{"formula": "cubic RbAgCu2H4", "sg": "F-43m", "xc": "PET-OMat-S (machine-learned potential)", "lowest Γ-point phonon frequency excluding acoustic modes (imaginary reported as negative) [cm^-1]": -190.7}
{"formula": "orthorhombic Zr2VGe6", "sg": "C222", "xc": "DFT (PBEsol)", "lowest Γ-point phonon frequency excluding acoustic modes (imaginary reported as negative) [cm^-1]": 91.70}
{"formula": "Ru2Mn", "sg": "P-3m1", "xc": "DFT-LDA", "remark": "not the ground state; doubtful", "lowest Γ-point phonon frequency excluding acoustic modes (imaginary reported as negative) [cm^-1]": -186.6}
{"formula": "rhombohedral Rh3Al3Si", "sg": "R-3m", "xc": "PET-OMat-S (machine-learned potential)", "lowest Γ-point phonon frequency excluding acoustic modes (imaginary reported as negative) [cm^-1]": 53.24}
{"formula": "cubic SrPtPb", "sg": "P213", "xc": "PET-OMat-S (machine-learned potential)", "lowest Γ-point phonon frequency excluding acoustic modes (imaginary reported as negative) [cm^-1]": 28.99}
{"formula": "tetragonal PdAgSn4", "sg": "P4/mmm", "xc": "DFT (PBEsol)", "lowest Γ-point phonon frequency excluding acoustic modes (imaginary reported as negative) [cm^-1]": 48.02}
{"formula": "LiCd2InSe4", "sg": "I-42m", "xc": "PET-OMAD-S+D3(BJ) (machine-learned potential)", "lowest Γ-point phonon frequency excluding acoustic modes (imaginary reported as negative) [cm^-1]": 45.74}
{"formula": "Hf4Si2GeZn", "sg": "P-6m2", "xc": "PET-MAD-S 1.6 (machine-learned potential)", "lowest Γ-point phonon frequency excluding acoustic modes (imaginary reported as negative) [cm^-1]": 62.91}